Computed values

| crystal | symmetry | system | functional | remark | m<sub>h</sub>* (harmonic average over directions) [m₀] |
|---|---|---|---|---|---|
| W<sub>2</sub>Mo<sub>2</sub>S<sub>7</sub>Se | Pm | (001) biaxial strain, ε = -2.4% | MS2 | - | 0.901 |
| tin tungsten oxide SnWO<sub>5</sub> | Pm | (001) biaxial strain, ε = +0.8% | DFT (PBEsol) | doubtful | 2.096 |
| strontium calcium titanium oxide SrCaTi<sub>2</sub>O<sub>6</sub> | Cmmm | - | r2SCAN meta-GGA | - | 1.150 |
| tin cadmium selenide SnCdSe<sub>2</sub> | - | two-dimensional structure | SCAN | - | 0.658 |